| Crystal | Case | Theory | Remark | Result |
|---|---|---|---|---|
| the gas-phase reaction Si(OCH3)3(CH2CH2CH3) + cyclo[OSiH2OSiH2OSiH2] → Si(OCH3)2(CH2CH2CH3)(OSiH2OSiH2OSiH2OCH3) | second reactant: a molecular model of a siloxane ring of three Si; surface modeled: silica | ωB97M-V//ωB97X-D3(BJ) | not checked against measurements; a lower saddle may exist | enthalpy change at 298 K from the separated reactants to the singlet activated complex of step 2 of 2 32.8 kJ mol⁻¹ |
| gas-phase reaction of IrCl3 with SiH4 giving the oxidative-addition product IrH(SiH3)Cl3 | - | PW6B95-D3(BJ)//ωB97X-D3(BJ) | the same calculation in ωB97M-V missed its lab check on activation energies; spin-contaminated; a lower saddle may exist; strong spin-orbit coupling is left out | enthalpy change at 298 K from the separated reactants to the singlet activated complex of step 2 of 2 -87.0 kJ mol⁻¹ |
| gas-phase ligand exchange Co(acac)2 + BH3 → CoH(acac) + BH2OC(CH3)(CHC(CH3)(O)) | acac: acetylacetonate | ωB97M-V//ωB97X-D3(BJ) | not checked against measurements | transition-state enthalpy at 298 K (relative to the separated reactants, quartet path, step 2 of 2) 23.0 kJ/mol |
| the gas-phase silylation IrCl(CO)3 + SiH4 → Ir(SiH3)(CO)3 + HCl | - | ωB97M-V//ωB97X-D3(BJ) | not checked against measurements | enthalpy change at 298 K from the separated reactants to the singlet activated complex of step 1 of 2 35.2 kJ mol⁻¹ |
| gas-phase oxygen atom transfer (OAT) reaction of Ru(C<sub>6</sub>H<sub>6</sub>) with N<sub>2</sub>O forming RuO(C<sub>6</sub>H<sub>6</sub>) and N<sub>2</sub> | - | PBE0-D3(BJ)//ωB97X-D3(BJ) (ωB97X-V for some structures) | the same calculation in ωB97M-V missed its lab check on activation energies; DFT didn't confirm the whole path | relative enthalpy of the triplet transition state for step 2 of 2 at 298 K (separated reactants = 0) -58.3 kJ mol⁻¹ |
| gas-phase reaction RuCp2 + Si(OH)3(Si(OH)3) → Ru(Si(OH)3)Cp + Si(OH)3(cyclo[CHCHCHCHCH]) | second reactant: a molecular model of an oxygen vacancy, which is an Si-Si bond; surface modeled: silica | PW6B95-D3(BJ)//ωB97X-D3(BJ) | not checked against measurements | enthalpy change at 298 K from the separated reactants to the singlet activated complex of step 2 of 2 137.4 kJ mol⁻¹ |
| the gas-phase ligand exchange Rh(CH2CHCH2)(CO)2 + BH3 → RhH(CO)2 + BH2CH2CHCH2 | - | PBE0-D3(BJ)//ωB97X-D3(BJ) | not checked against measurements | enthalpy change at 298 K from the separated reactants to the singlet activated complex of step 1 of 2 -21.0 kJ mol⁻¹ |
| vapor-phase conversion of BBr<sub>3</sub> and BH<sub>3</sub> into BHBr<sub>2</sub> and BH<sub>2</sub>Br by exchange of ligands | - | CCSD(T)//ωB97X-D3(BJ) | not checked against measurements; its basis overbinds saddles with such heavy atoms, so the barrier is probably too low | enthalpy change at 298 K from the separated reactants to the singlet activated complex of step 2 of 2 -23.0 kJ mol⁻¹ |
| vapor-phase conversion of TiF<sub>4</sub> and Al(C<sub>2</sub>H<sub>5</sub>)<sub>3</sub> into Ti(C<sub>2</sub>H<sub>5</sub>)F<sub>3</sub> and Al(C<sub>2</sub>H<sub>5</sub>)<sub>2</sub>F by exchange of ligands | - | r2SCAN-D4//ωB97X-D3(BJ) | not checked against measurements | enthalpy change at 298 K from the separated reactants to the singlet activated complex of step 2 of 2 -51.0 kJ mol⁻¹ |
| the gas-phase reaction SiCl(CH3)3 + Si(OCH3)(OSiH3)3 → Si(CH3)3(OSi(OSiH3)3) + CH3Cl | second reactant: a molecular model of a methoxy group; surface modeled: silica | r2SCAN-D4//ωB97X-D3(BJ) | not checked against measurements; one step's saddle wasn't found in DFT | enthalpy change at 298 K from the separated reactants to the singlet activated complex of step 2 of 2 211.0 kJ mol⁻¹ |
| vapor-phase conversion of NbBr<sub>5</sub> and Al(C<sub>2</sub>H<sub>5</sub>)<sub>3</sub> into Nb(C<sub>2</sub>H<sub>5</sub>)Br<sub>4</sub> and Al(C<sub>2</sub>H<sub>5</sub>)<sub>2</sub>Br by exchange of ligands | - | PW6B95-D3(BJ)//ωB97X-D3(BJ) | not checked against measurements | enthalpy change at 298 K from the separated reactants to the singlet activated complex of step 2 of 2 -79.9 kJ mol⁻¹ |
| the gas-phase oxidative addition RhCl(PF3) + SiH2Cl2 → Rh(SiH2Cl)Cl2(PF3) | - | r2SCAN-D4//ωB97X-D3(BJ) | the same calculation in ωB97M-V missed its lab check on activation energies | enthalpy change at 298 K from the separated reactants to the singlet activated complex of step 2 of 2 -117.5 kJ mol⁻¹ |
| gas-phase ligand exchange RuCp2 + AlCl3 → RuCpCl + AlCpCl2 | - | ωB97M-V//ωB97X-D3(BJ) | not checked against measurements | enthalpy change at 298 K from the separated reactants to the singlet activated complex of step 1 of 2 65.4 kJ mol⁻¹ |
| vapor-phase conversion of TiBr<sub>4</sub> and Al(C<sub>2</sub>H<sub>5</sub>)<sub>3</sub> into Ti(C<sub>2</sub>H<sub>5</sub>)Br<sub>3</sub> and Al(C<sub>2</sub>H<sub>5</sub>)<sub>2</sub>Br by exchange of ligands | - | PBE0-D3(BJ)//ωB97X-D3(BJ) | not checked against measurements | enthalpy change at 298 K from the separated reactants to the singlet activated complex of step 2 of 2 -24.1 kJ mol⁻¹ |
| gas-phase addition pathway from MoOF<sub>4</sub> + BCl<sub>3</sub> to Mo(BCl<sub>2</sub>O)ClF<sub>4</sub> | - | ωB97M-V//ωB97X-D3(BJ) | not checked against measurements | enthalpy change at 298 K from the separated reactants to the singlet activated complex of step 2 of 2 46.0 kJ mol⁻¹ |
| vapor-phase conversion of TiBr<sub>4</sub> and Zn(C<sub>2</sub>H<sub>5</sub>)<sub>2</sub> into Ti(C<sub>2</sub>H<sub>5</sub>)Br<sub>3</sub> and Zn(C<sub>2</sub>H<sub>5</sub>)Br by exchange of ligands | - | r2SCAN-D4//ωB97X-D3(BJ) | not checked against measurements; part of the path wasn't followed, so the barrier may be higher | relative enthalpy ΔH of the singlet TS at 298 K (separated reactants as zero) 5.7 kJ mol⁻¹ |
| gas-phase reaction HfCpCl3 + HOSiH2OSiH2OH → Hf(OSiH2OSiH2OH)Cl3 + CpH | path: direct proton transfer from the second OH; second reactant: a molecular model of a pair of neighbouring silanols; surface modeled: silica | r2SCAN-D4//ωB97X-D3(BJ) | not checked against measurements | enthalpy change at 298 K from the separated reactants to the singlet activated complex of step 2 of 2 7.8 kJ mol⁻¹ |
| gas-phase reaction HCl + Si(NH2)4 → NH3 + SiCl(NH2)3 | second reactant: a molecular model of an amino group; surface modeled: silicon nitride | PW6B95-D3(BJ)//ωB97X-D3(BJ) | not checked against measurements | enthalpy change at 298 K from the separated reactants to the singlet activated complex of step 1 of 2 -40.0 kJ mol⁻¹ |
| gas-phase ligand exchange Rh(acac)3 + BH3 → RhH(acac)2 + BH2OC(CH3)(CHC(CH3)(O)) | acac: acetylacetonate | r2SCAN-D4//ωB97X-D3(BJ) | not checked against measurements | enthalpy change at 298 K from the separated reactants to the singlet activated complex of step 2 of 2 -12.9 kJ mol⁻¹ |
| gas-phase addition pathway from MoOF<sub>4</sub> + BH<sub>3</sub> to MoH(BH<sub>2</sub>O)F<sub>4</sub> | - | PW6B95-D3(BJ)//ωB97X-D3(BJ) | not checked against measurements | enthalpy change at 298 K from the separated reactants to the singlet activated complex of step 2 of 2 20.5 kJ mol⁻¹ |
| gas-phase oxidative addition WCp2 + CH4 → WH(CH3)Cp2 | - | r2SCAN-D4//ωB97X-D3(BJ) | the same calculation in ωB97M-V missed its lab check on activation energies; DFT didn't confirm the whole path; strong spin-orbit coupling is left out | enthalpy change at 298 K from the separated reactants to the singlet activated complex of step 2 of 2 32.4 kJ mol⁻¹ |
| gas-phase ligand exchange RhCp(CO)2 + AlCl3 → RhCl(CO)2 + AlCpCl2 | - | ωB97M-V//ωB97X-D3(BJ) | not checked against measurements | enthalpy change at 298 K from the separated reactants to the singlet activated complex of step 1 of 2 13.7 kJ mol⁻¹ |
| vapor-phase conversion of TiCl<sub>4</sub> and Al(C<sub>2</sub>H<sub>5</sub>)<sub>3</sub> into Ti(C<sub>2</sub>H<sub>5</sub>)Cl<sub>3</sub> and Al(C<sub>2</sub>H<sub>5</sub>)<sub>2</sub>Cl by exchange of ligands | - | PW6B95-D3(BJ)//ωB97X-D3(BJ) | not checked against measurements | enthalpy change at 298 K from the separated reactants to the singlet activated complex of step 2 of 2 -38.1 kJ mol⁻¹ |
| gas-phase addition pathway from WO<sub>2</sub>Cl<sub>2</sub> + NH<sub>3</sub> to W(NH<sub>2</sub>O)(OH)Cl<sub>2</sub> | - | PBE0-D3(BJ)//ωB97X-D3(BJ) | not checked against measurements; DFT didn't confirm the whole path; part of the path wasn't followed, so the barrier may be higher; strong spin-orbit coupling is left out | enthalpy change at 298 K from the separated reactants to the singlet activated complex of step 2 of 2 375.3 kJ mol⁻¹ |
| formation of RuH(dmbd)Cl(CO)<sub>2</sub> by gas-phase oxidative addition of HCl to Ru(dmbd)(CO)<sub>2</sub> | dmbd: 2,3-dimethylbutadiene | ωB97M-V//ωB97X-D3(BJ) | this method missed its lab check on activation energies; part of the path wasn't followed, so the barrier may be higher; one step's saddle wasn't found in DFT | enthalpy change at 298 K from the separated reactants to the singlet activated complex of step 2 of 2 -31.3 kJ mol⁻¹ |
| gas-phase ligand exchange Ni(CH2CHCH2)Cp + SiH3N(CH3)2 → Ni(N(CH3)2)Cp + SiH3CH2CHCH2 | - | r2SCAN-D4//ωB97X-D3(BJ) | not checked against measurements; spin-contaminated; part of the path wasn't followed, so the barrier may be higher | relative enthalpy ΔH of the singlet TS at 298 K (separated reactants as zero) 143.4 kJ mol⁻¹ |
| gas-phase ligand exchange IrCp(CO)2 + AlCl3 → IrCl(CO)2 + AlCpCl2 | - | PW6B95-D3(BJ)//ωB97X-D3(BJ) | not checked against measurements; one step's saddle wasn't found in DFT | enthalpy change at 298 K from the separated reactants to the singlet activated complex of step 2 of 2 21.0 kJ mol⁻¹ |
| gas-phase reaction MoO2Br2 + Si(OCH3)(OSiH3)3 → MoO(OSi(OSiH3)3)(CH3O)Br2 | second reactant: a molecular model of a methoxy group; surface modeled: silica | PW6B95-D3(BJ)//ωB97X-D3(BJ) | not checked against measurements; part of the path wasn't followed, so the barrier may be higher | relative enthalpy ΔH of the singlet TS at 298 K (separated reactants as zero) 26.6 kJ mol⁻¹ |
| vapor-phase conversion of BF<sub>3</sub> and BCl<sub>3</sub> into BClF<sub>2</sub> and BCl<sub>2</sub>F by exchange of ligands | - | PW6B95-D3(BJ)//ωB97X-D3(BJ) | not checked against measurements | enthalpy change at 298 K from the separated reactants to the singlet activated complex of step 1 of 2 59.9 kJ mol⁻¹ |
| gas-phase reaction Hf(N(CH3)2)3Cp + cyclo[OSiH2OSiH2] → Hf(OSiH2OSiH2N(CH3)2)(N(CH3)2)2Cp | second reactant: a molecular model of a siloxane ring of two Si; surface modeled: silica | PBE0-D3(BJ)//ωB97X-D3(BJ) | not checked against measurements | enthalpy change at 298 K from the separated reactants to the singlet activated complex of step 2 of 2 -112.2 kJ mol⁻¹ |
| homogeneous gas reaction in which IrCl(CO)<sub>2</sub> oxidatively adds H<sub>2</sub> to afford IrH<sub>2</sub>Cl(CO)<sub>2</sub> | - | PBE0-D3(BJ)//ωB97X-D3(BJ) | the same calculation in ωB97M-V missed its lab check on activation energies | enthalpy change at 298 K from the separated reactants to the singlet activated complex of step 2 of 2 -27.4 kJ mol⁻¹ |
| gas-phase reaction Al(CH3CH(CH3)O)(CH3)2 + Si(OH)3(Si(OH)3) → Al(Si(OH)3)(CH3)2 + Si(OH)3(OCH(CH3)2) | second reactant: a molecular model of an oxygen vacancy, which is an Si-Si bond; surface modeled: silica | PW6B95-D3(BJ)//ωB97X-D3(BJ) | not checked against measurements; another of the model's groups binds in the highest saddle, which may lie too low | enthalpy change at 298 K from the separated reactants to the singlet activated complex of step 1 of 2 -44.6 kJ mol⁻¹ |